Computed values

At the r2SCAN meta-GGA level, a Zn-for-La substitution (Zn_La) in hexagonal La2O3 (μ_tot(q = 0) = 1 μB, μ_tot(q = -1) = 0 μB) (remark: the same atoms are lower as another defect) shows a mass-weighted structural difference ΔQ = (Σ m_i ΔR_i²)^½ between charge states 0 and -1 of 2.77 amu^½ Å and a ΔR_max between charge states 0 and -1 of 0.13 Å.
At the DD-r2SCAN level, an interstitial N atom (N_i) in InGaZnO4 [P2/m] (no cation disorder, net spin moment 1 μB in charge state +2 and 2 μB in charge state +1, charge state +2 being a metastable configuration) (remark: one charge is never the lowest (negative U)) shows a mass-weighted structural difference ΔQ = (Σ m_i ΔR_i²)^½ between charge states +2 and +1 of 5.33 amu^½ Å and a ΔR_max between charge states +2 and +1 of 0.39 Å.
According to HSE06 hybrid DFT, an interstitial Rh atom (Rh_i) in GaN (μ_tot(q = +3) = 0 μB, μ_tot(q = +2) = 1 μB) has a mass-weighted structural difference ΔQ = (Σ m_i ΔR_i²)^½ between charge states +3 and +2 of 2.18 amu^½ Å and a ΔR_max between charge states +3 and +2 of 0.18 Å.
At the HSE06 hybrid DFT level, an In–Au defect pair (In_Si–Au_Si) in Si (μ_tot(q = +1) = 1 μB, μ_tot(q = 0) = 2 μB) (remark: the spin is unsure) shows a mass-weighted structural difference ΔQ = (Σ m_i ΔR_i²)^½ between charge states +1 and 0 of 1.82 amu^½ Å and a ΔR_max between charge states +1 and 0 of 0.09 Å.